First-principles data

monoclinic KHfS₂F [#11] | DFT (r2SCAN) | E_coh with spin-orbit coupling: 5.12 eV atom⁻¹
cubic hafnium(IV) nitride [#220] | DFT (r2SCAN) | E_coh with spin-orbit coupling: 7.10 eV atom⁻¹
orthorhombic PtO₂ (platinum dioxide) [#64] | r2SCAN+rVV10 | E_coh with spin-orbit coupling: 4.38 eV atom⁻¹
tetragonal ordered Hf₀.₅Zr₀.₅O₂ [#115] | DFT (r2SCAN) | E_coh with spin-orbit coupling: 7.56 eV atom⁻¹
monoclinic CuTa₂(P₂O₇)₃ [#14] | DFT (r2SCAN) | E_coh with spin-orbit coupling: 5.72 eV atom⁻¹
tetragonal WO₃ (tungsten trioxide) [#113] | DFT (r2SCAN) | E_coh with spin-orbit coupling: 6.32 eV atom⁻¹; vs experiment: WO3 (P21/c): cohesive energy = 2439.8 kJ/mol, or 6.3217 eV per atom (atomisation enthalpy at 298 K)
HfV2O7 [Pa-3] | DFT (r2SCAN) | E_coh with spin-orbit coupling: 6.43 eV atom⁻¹
rhombohedral IrF₃ (iridium trifluoride) [#167] | DFT (r2SCAN) | E_coh with spin-orbit coupling: 3.82 eV atom⁻¹
orthorhombic LaTa₃O₉ [#62] | DFT (r2SCAN) | E_coh with spin-orbit coupling: 7.30 eV atom⁻¹
orthorhombic yttrium tungstate | DFT (r2SCAN) | E_coh with spin-orbit coupling: 6.67 eV atom⁻¹
triclinic La₂W₂O₉ [#2] | DFT (r2SCAN) | E_coh with spin-orbit coupling: 6.75 eV atom⁻¹
orthorhombic TaIrS₄ [#31] | r2SCAN+rVV10 | E_coh with spin-orbit coupling: 5.42 eV atom⁻¹